Calculations on Al₂BaSe₂S₂ (space group Cccm, #66) with r²SCAN+rVV10 and r²SCAN yield a position of the strongest infrared absorption band of 377 cm-1, an IIR of the strongest band of 992 km/mol, a total infrared intensity of 2364 km/mol and an ωLO,max of 483 cm-1.
Calculations on RuTiSr₂O₆ (space group I4/m, #87) with r²SCAN yield an averaged Sr self-IFC of 88 N/m, an averaged Ti self-IFC of 252 N/m, an averaged Ru self-IFC of 531 N/m and an averaged O self-IFC of 175 N/m.